## Ga3PAs2 (Imm2)
PET-MAD-S 1.6 (machine-learned potential) results
Hill shear modulus: 42.86 GPa
Hill Young's modulus E_H: 106.0 GPa